DFT results

DFT (r2SCAN) run on YCrO4 in I41/amd, (101) surface, ending in Y over 2 O finished: mean in-plane tensile surface stress = -0.5 N/m
DFT (r2SCAN) run on β-OsP₄(111) surface, P-terminated, with P and Os beneath finished: mean in-plane tensile surface stress = 0.5 N/m